orthorhombic SiS2 by r2SCAN+D3(BJ) => strong-absorption edge at α = 10 × 10⁴ cm⁻¹ 4.457 eV, spectral reflectance at 589 nm 14.41 %, n(589 nm) 2.224, k at 589 nm 0.000, n(193 nm) 2.590, k at 193 nm 1.247
Cd3MgS3Se (Pmmm), -0.75% isotropic strain within the (100) plane by optB88-vdW => V/N 21 Å³ per atom
Sn3SeTe2 (I4/mmm), under uniaxial strain of +1.5% in the [001] direction by MS-B86bl => strain energy per atom 2.485 meV/atom, uniaxial stress σ (positive in tension) 1.700 GPa
Zn4SSe2Te (Pmm2) by DFT-LDA => V/N 22 Å³ per atom
SnAg2BaSi (I4mm) by GGA-PBEsol => average DOS within approximately ±0.2 eV of the Fermi level 0.368 states/eV per atom
Ga2AlNAs2 (P3m1) by r²SCAN => average DOS within approximately ±0.4 eV of the Fermi level 0.079 states/eV per atom
TlPd6Sb (P4/mmm) by GGA-PBEsol => average DOS within approximately ±0.2 eV of the Fermi level 0.349 states/eV per atom
ZnSc6S2 (P-6) by r²SCAN => ρ_calc 3.872 g/cm^3, average nearest-neighbor distance 2.718 Å